Computed values

Ag2SeF6 (P42/mnm)
functional: r2SCAN+SOC
r2SCAN-calculated gap including spin-orbit effects: 2.95 eV